Simulation summary

1. MgNb2Ni3Sb4 (I-42d, #122): r2SCAN meta-GGA mass density 8.06 g/cc, signed distance to the hull of all other phases (positive above) 195 meV per atom, cohesive energy (E_coh) 4.07 eV atom⁻¹, N(E_F) 0.26 per eV per atom
2. CaYNbVO6 (Pc, #7): r2SCAN+U mass density 5.13 g/cc, signed distance to the hull of all other phases (positive above) 1 meV per atom
3. Sc5MgOs4 (P4/m, #83): DFT (PBEsol) mass density 9.89 g/cc, N(E_F) 0.60 per eV per atom
4. ZrNb2C3 (P6_3/mmc, #194): r2SCAN meta-GGA mass density 7.21 g/cc, signed distance to the hull of all other phases (positive above) 103 meV per atom, cohesive energy (E_coh) 7.58 eV atom⁻¹, N(E_F) 0.29 per eV per atom
5. BaAg9 (P-31m, #162): r2SCAN meta-GGA mass density 8.16 g/cc, signed distance to the hull of all other phases (positive above) 91 meV per atom, cohesive energy (E_coh) 2.80 eV atom⁻¹, N(E_F) 0.33 per eV per atom
6. BaW6Br3Cl11 (P21): r2SCAN meta-GGA mass density 4.75 g/cc, signed distance to the hull of all other phases (positive above) 13 meV per atom, cohesive energy (E_coh) 4.38 eV atom⁻¹
7. Ce2AuP2O (P-1, #2): r2SCAN meta-GGA mass density 7.51 g/cc, signed distance to the hull of all other phases (positive above) -31 meV per atom, cohesive energy (E_coh) 5.39 eV atom⁻¹
8. K2HfTe2Cl (P-3m1, #164): r2SCAN+rVV10 mass density 5.02 g/cc, signed distance to the hull of all other phases (positive above) 34 meV per atom, cohesive energy (E_coh) 3.93 eV atom⁻¹, N(E_F) 0.35 per eV per atom
9. Ge3SeS5 (P31m, #157): r2SCAN+rVV10 mass density 4.14 g/cc, cohesive energy (E_coh) 3.62 eV atom⁻¹
10. Ta2SiO6 (P4_2/mnm, #136): r2SCAN meta-GGA mass density 8.72 g/cc, signed distance to the hull of all other phases (positive above) 93 meV per atom, cohesive energy (E_coh) 7.04 eV atom⁻¹
11. TiRu7O16 (Immm, #71): r2SCAN meta-GGA mass density 6.65 g/cc, signed distance to the hull of all other phases (positive above) 22 meV per atom, cohesive energy (E_coh) 5.36 eV atom⁻¹, N(E_F) 0.31 per eV per atom
12. RbTlGa2Te3 (P2/m, #10): r2SCAN+rVV10 mass density 5.59 g/cc, signed distance to the hull of all other phases (positive above) 20 meV per atom, cohesive energy (E_coh) 2.99 eV atom⁻¹
13. Sr2Ca2Dy2NiAl2O11 (C2/m, #12): r2SCAN meta-GGA mass density 5.99 g/cc, signed distance to the hull of all other phases (positive above) 30 meV per atom
14. TaMoCN (Cm, #8): r2SCAN meta-GGA mass density 11.85 g/cc, cohesive energy (E_coh) 7.20 eV atom⁻¹, N(E_F) 0.118 per eV per atom
15. CoAlO3 (R3c): r2SCAN+U mass density 5.22 g/cc, signed distance to the hull of all other phases (positive above) 24 meV per atom
16. Dy2WO6 (C2/c, #15): r2SCAN meta-GGA mass density 8.84 g/cc, signed distance to the hull of all other phases (positive above) 14 meV per atom